Computed values

1. orthorhombic Ti3Ni4Ge4 (Immm, orthorhombic), at 6 GPa: PET-OMat-S (machine-learned potential) volume 13.5 Å³/atom